* HgCdSTe (space group R3m): r²SCAN lowest optical phonon at the zone centre (negative if imaginary) 21.11 cm⁻¹
* Hg₃ZnTe₄ (space group Pm), under uniaxial strain of -2.4% in the [100] direction: r²SCAN lowest optical phonon at the zone centre (negative if imaginary) 11.03 cm⁻¹
* MnRh₂Al₃ (space group P4/mmm), +1% biaxial strain parallel to (110): r²SCAN lowest optical phonon at the zone centre (negative if imaginary) 111.9 cm⁻¹
* ZnCd₂Se₃ (space group P3m1): GGA-PBEsol lowest optical phonon at the zone centre (negative if imaginary) 22.96 cm⁻¹
* In₅NP₂As₂ (space group R3m), at p = 4 GPa: PET-MAD-S 1.6+D3(BJ) (machine-learned potential) lowest optical phonon at the zone centre (negative if imaginary) 28.04 cm⁻¹
* In₄NSb₃ (space group R3m): PET-OMAD-S (machine-learned potential) lowest optical phonon at the zone centre (negative if imaginary) 24.63 cm⁻¹
* CdHg3Zn2Te6 (space group P3m1): r²SCAN lowest optical phonon at the zone centre (negative if imaginary) 15.60 cm⁻¹, mean lattice thermal conductivity at 300 K 1.115 W/(m K), lattice thermal conductivity across the c axis at 300 K 1.302 W/(m K), mean lattice thermal conductivity at 300 K with a single isotope of each element 1.122 W/(m K)
* Nb11Os (space group Immm): SevenNet-0 (machine-learned potential) lowest optical phonon at the zone centre (negative if imaginary) 55.39 cm⁻¹
* CaAuInGa (space group C2/m), at p = 3 GPa: r²SCAN lowest optical phonon at the zone centre (negative if imaginary) 67.83 cm⁻¹
* baddeleyite-type titanium dioxide, [100], [010] shear strain component = +4.5%: r2SCAN+D3(BJ) lowest optical phonon at the zone centre (negative if imaginary) 124.9 cm⁻¹, mean electronic relative permittivity 6.914, long-wavelength refractive index (mean over directions) 2.629 [experimental value: unstrained TiO2 (phase not stated): refractive index = 2.555 (single crystal, at 690.7 nm, 298 K); unstrained TiO2 (rutile, P42/mnm): electronic permittivity = 7.3 (square of refractive index)]
* La₄N₂O₃ (space group C2/m): GGA-PBEsol lowest optical phonon at the zone centre (negative if imaginary) 67.39 cm⁻¹, mean electronic relative permittivity 5.854, long-wavelength refractive index (mean over directions) 2.420
* K₃SH (space group Pm3̄m): PET-OMat-S (machine-learned potential) lowest optical phonon at the zone centre (negative if imaginary) 26.34 cm⁻¹
* K₂PtS₂ (space group Immm), under biaxial strain of +3% in the (010) plane, other dimensions fixed: GGA-PBEsol lowest optical phonon at the zone centre (negative if imaginary) 76.34 cm⁻¹, mean electronic relative permittivity 5.591, long-wavelength refractive index (mean over directions) 2.365
* ZrAgAl (space group P6̄m2), +1.5% axial strain along [0001] at fixed cross-section: GGA-PBEsol lowest optical phonon at the zone centre (negative if imaginary) 105.6 cm⁻¹
* Sc₄PdNi₂Cu (space group R3̄m), +1% biaxial strain parallel to (101̄0): MACE-MPA-0 (machine-learned potential) lowest optical phonon at the zone centre (negative if imaginary) 68.56 cm⁻¹
* K2AuBr2Cl2 (space group Cmmm), -1.5% biaxial strain in the (001) plane, other dimensions held: GGA-PBEsol lowest optical phonon at the zone centre (negative if imaginary) 50.84 cm⁻¹
* ScZrRhCu (space group F-43m), at 3 GPa: r²SCAN lowest optical phonon at the zone centre (negative if imaginary) 89.18 cm⁻¹
* Mg₂Rh (space group I4/mcm): SevenNet-l3i5 (machine-learned potential) lowest optical phonon at the zone centre (negative if imaginary) -75.83 cm⁻¹
* lead metaantimonate (space group C2/m): vdW-DF2 lowest optical phonon at the zone centre (negative if imaginary) 47.75 cm⁻¹
* Sr₂Y₂O₅ (space group C2/m): r²SCAN lowest optical phonon at the zone centre (negative if imaginary) 107.1 cm⁻¹
* Ga₅PAs₃Sb (space group R3m), under uniaxial strain of +1.5% in the [112̄0] direction: PET-OMat-S (machine-learned potential) lowest optical phonon at the zone centre (negative if imaginary) 38.47 cm⁻¹
* CsLaS2 (space group R-3m), on the lattice of CsErS2: r²SCAN lowest optical phonon at the zone centre (negative if imaginary) 70.07 cm⁻¹
* TiSi3C4 (space group R3m), at 8 GPa: GGA-PBEsol lowest optical phonon at the zone centre (negative if imaginary) 99.32 cm⁻¹, mean lattice thermal conductivity at 300 K 130.9 W/(m K), lattice thermal conductivity across the c axis at 300 K 178.0 W/(m K), mean lattice thermal conductivity at 300 K with a single isotope of each element 150.4 W/(m K)
* Pb₃Mg₂S₅ (space group R3̄m): PET-OMAD-S (machine-learned potential) lowest optical phonon at the zone centre (negative if imaginary) 35.82 cm⁻¹
* Cd₄SSe₃ (space group Pm): Stillinger-Weber (force field) lowest optical phonon at the zone centre (negative if imaginary) 76.40 cm⁻¹
* Br₂ICl (space group C2/m), -3% biaxial strain parallel to (001): r2SCAN+D3(BJ) lowest optical phonon at the zone centre (negative if imaginary) 38.03 cm⁻¹
* CdMg₂SeTe₂ (space group I4̄m2): PET-OMAD-S (machine-learned potential) lowest optical phonon at the zone centre (negative if imaginary) 37.65 cm⁻¹
* Ta₂Ti₂GeSi (space group P4mm): PET-OMat-S (machine-learned potential) lowest optical phonon at the zone centre (negative if imaginary) 86.58 cm⁻¹
* vanadium (space group P6/mmm): DFT-LDA lowest optical phonon at the zone centre (negative if imaginary) -229.9 cm⁻¹
* In₂GaAsSb₂ (space group P4̄m2), at p = 8 GPa: PET-MAD-S 1.6 (machine-learned potential) lowest optical phonon at the zone centre (negative if imaginary) 21.67 cm⁻¹
* A15 Mo₃Sn, -0.8% biaxial strain parallel to (110): HSE lowest optical phonon at the zone centre (negative if imaginary) 108.5 cm⁻¹
* Sc₃Tl₂InTe₆ (space group C2/m): PET-MAD-S 1.6 (machine-learned potential) lowest optical phonon at the zone centre (negative if imaginary) 32.93 cm⁻¹